Calculated properties

1. GaAl7P8 (Pm, #6), +2% uniaxial deformation along [010], cell otherwise fixed: LAK directionally averaged hole effective mass (harmonic mean) 0.477 mₑ
2. WMoO6 (Cmm2, #35): WC (remark: doubtful) directionally averaged hole effective mass (harmonic mean) 1.692 mₑ
3. GaBNP (P-6m2, #187): r2SCAN+D3(BJ) directionally averaged hole effective mass (harmonic mean) 0.257 mₑ
4. wurtzite SiC: GLLB-SC directionally averaged hole effective mass (harmonic mean) 0.706 mₑ [experiment: SiC (6H, P63mc): hole mass = 1 m_e (p-type, Hall measurements)]
5. SbNbO4 (Cmmm, #65): PBEsol (remark: doubtful) directionally averaged hole effective mass (harmonic mean) 0.962 mₑ
6. Pb2HfTiO6 (P4/mmm, #123): PBE (remark: doubtful) directionally averaged hole effective mass (harmonic mean) 0.459 mₑ
7. Ge2N2O (Cc, #9): WC directionally averaged hole effective mass (harmonic mean) 1.971 mₑ
8. Li2TiTeO6 (R3), on the lattice of Li2ZrTeO6: PBEsol (remark: doubtful: two programs disagree under PBEsol) directionally averaged hole effective mass (harmonic mean) 4.607 mₑ
9. SnWO5 (Pmn21, #31), uniaxial [100] strain of +3%: PBE directionally averaged hole effective mass (harmonic mean) 2.480 mₑ, E_strain 8.225 meV/atom, applied uniaxial stress (σ > 0 for tension) 6.034 GPa
10. Sr3HfPb2O9 (Cmmm, #65): PBEsol directionally averaged hole effective mass (harmonic mean) 1.244 mₑ
11. La3AlO6 (Cm, #8): PBEsol (remark: doubtful) directionally averaged hole effective mass (harmonic mean) 1.929 mₑ
12. Cs2Sn2Cl3Br3 (Pmm2, #25), biaxially strained by -2.4% in the (001) plane: r2SCAN directionally averaged hole effective mass (harmonic mean) 0.095 mₑ, E_strain 4.533 meV/atom, mean in-plane stress σ_∥ (positive = tensile) -0.850 GPa
13. Sn3Ge3N8 (P-6, #174): PBE (remark: doubtful) directionally averaged hole effective mass (harmonic mean) 2.484 mₑ
14. Mg2SnSiO6 (R3, #146), uniaxial [0001] strain of -3%: PBEsol (remark: doubtful) directionally averaged hole effective mass (harmonic mean) 2.224 mₑ
15. Al5P4As (I-4m2, #119): PBE directionally averaged hole effective mass (harmonic mean) 0.349 mₑ
16. Hf3SiO8 (Pmm2), on the lattice of Hf3TiO8: PBEsol (remark: doubtful) directionally averaged hole effective mass (harmonic mean) 1.145 mₑ
17. Ga2BP3 (Imm2), +3% biaxial strain in the (001) plane: r2SCAN+D4 directionally averaged hole effective mass (harmonic mean) 0.240 mₑ, E_strain 18.05 meV/atom, mean in-plane stress σ_∥ (positive = tensile) 5.479 GPa
18. Pb2ZrTiO6 (Pmm2, #25), biaxially strained by +3% in the (001) plane: PBEsol (remark: doubtful: the cells may differ in a second way, such as a distortion that only some of them made, so their differences needn't come from the stated change) directionally averaged hole effective mass (harmonic mean) 0.568 mₑ, E_strain 5.469 meV/atom
19. Hf3Ti3N4O6 (Cm), +2.4% biaxial strain in the (001) plane, other dimensions held: PBEsol (remark: doubtful) directionally averaged hole effective mass (harmonic mean) 1.758 mₑ
20. Sc2GaN3 (Cm, #8), constrained to the In2GaN3 lattice: PBEsol directionally averaged hole effective mass (harmonic mean) 1.558 mₑ
21. Mo4S6SeTe (Pm, #6): GFN1-xTB (tight binding) (remark: doubtful: it relaxed to a cell whose proportions differ from the given one's by over 8%) directionally averaged hole effective mass (harmonic mean) 1.204 mₑ
22. berlinite AlPO4, biaxially strained by -2% in the (0001) plane: LDA (remark: doubtful) directionally averaged hole effective mass (harmonic mean) 3.956 mₑ
23. GeSi5N8 (I-4, #82): GFN1-xTB (tight binding) (remark: doubtful) directionally averaged hole effective mass (harmonic mean) 2.569 mₑ
24. Ag6SiCrO8 (R3, #146): PBEsol+U (remark: doubtful: it relaxed to a cell whose proportions differ from the given one's by over 8%) directionally averaged hole effective mass (harmonic mean) 1.887 mₑ
25. GeSi3 (P3, #143): PBE directionally averaged hole effective mass (harmonic mean) 0.211 mₑ
26. Al2B3N3P2 (Cm, #8), under 15 GPa: r2SCAN (remark: doubtful) directionally averaged hole effective mass (harmonic mean) 0.432 mₑ
27. Si3CO8 (Cmmm, #65): revPBE+D3(BJ) directionally averaged hole effective mass (harmonic mean) 1.423 mₑ
28. NaGeI3 (R3m, #160): mBJ directionally averaged hole effective mass (harmonic mean) 0.228 mₑ
29. Sn2Ge2SeS2Te (Pm, #6), +1.6% uniaxial deformation along [001], cell otherwise fixed: LDA directionally averaged hole effective mass (harmonic mean) 0.412 mₑ
30. Rb2TeCl3I3 (R3m): PBEsol (remark: doubtful) directionally averaged hole effective mass (harmonic mean) 1.584 mₑ
31. Mo2SSe2Te (P3m1), -1.5% biaxial strain in the (0001) plane: PBEsol directionally averaged hole effective mass (harmonic mean) 1.250 mₑ
32. In2BAlN4 (I-4, #82), biaxially strained by +1% in the (001) plane: PBEsol (remark: doubtful) directionally averaged hole effective mass (harmonic mean) 1.024 mₑ